DFT results

compound  space group  system  theory  result
Co6Pd  P-3m1  +1.5% biaxial strain in the (0001) plane, other dimensions held  PBEsol  density of states within about 0.4 eV of the Fermi level 0.980 states/eV per atom; spin polarisation near the Fermi level -57.73 %; largest spin moment on one atom 1.743 μB; energy relative to the unstrained cell 8.104 meV/atom; mean in-plane stress, positive in tension 7.538 GPa
MoReS4  P-3m1  at 1 GPa  r2SCAN+rVV10  density of states within about 0.4 eV of the Fermi level 0.423 states/eV per atom
orthorhombic Nb3WO8  Cmmm  (010) in-plane biaxial strain of +2%  LDA  density of states within about 0.4 eV of the Fermi level 0.501 states/eV per atom
monoclinic AlB6N4As3  Cm  with the lattice vectors of AlB6N4P3  AM05  density of states within about 0.4 eV of the Fermi level 0.088 states/eV per atom